Simulation summary

| formula | system | theory | remark | tin-119 hyperfine tensor eigenvalue with the smallest absolute value [MHz] | intermediate-magnitude principal value of the ¹¹⁹Sn hyperfine tensor [MHz] | principal ¹¹⁹Sn hyperfine coupling constant of largest magnitude [MHz] |
|---|---|---|---|---|---|---|
| tetragonal rutile SnO2 | Co_Sn defect, charge -1, spin 2, about D2h symmetry, nucleus: Sn with 6 O at 2.03 to 2.09 Å, 3.68 Å from the atom with the most spin, mean of 4 alike | HSE06 hybrid DFT | the isotropic part lacks core polarization | -0.84 | -1.53 | -4.32 |